Calculated properties

ordered Hf2.5Ti0.5Rh2 [P4/mmm], (110) face, d_slab = 9.2 Å
functional: PBEsol
density of states within about 0.2 eV of the Fermi energy: 0.779 states/eV per atom

Mn2IrCo3Ga2 [P-4m2], neutral Ga on the Ir site (Ga_Ir), 32-site supercell, all Δμ = 0 relative to the elemental phases
functional: PET-OMat-S (machine-learned potential)
formation energy: 0.87 eV

V9Mo [C2/m]
functional: PET-MAD-S 1.6 (machine-learned potential)
remark: without LO-TO splitting
highest-frequency Γ mode without LO–TO splitting: 249 cm^-1

Hf8Al2C3N3 [P-3m1], As substituting for N (site 2 of 2), 1 in 9
functional: r2SCAN
a-axis length: 3.276 Å
c-axis lattice parameter: 24.86 Å
avg. dopant–NN distance (6 neighbors): 2.488 Å
relative change in volume per atom: 2.542 %

V2WRh [P4/mmm], (110) face, d_slab = 8.6 Å
functional: rVV10
work function φ: 4.92 eV

RbAgSiF6 [P312], neutral interstitial Rb (Rb_i), 27-site supercell, all Δμ = 0 relative to the elemental phases
functional: HSE06
remark: doubtful: it includes the strain energy of another functional's geometry
formation energy: 0.08 eV

Rb2CaThSe4 [P2/m], La dopant on a Th site (La_Th), substitution level 1/4
functional: SevenNet-0 (machine-learned potential)
substitution energy: 0.29 eV

half-Heusler TaCoSn [F-43m], Mo substituting for Ta, 1 in 8
functional: PBEsol
remark: doubtful
net spin magnetization integrated over the cell: 0.103 μB
highest spin moment of any atom: 0.010 μB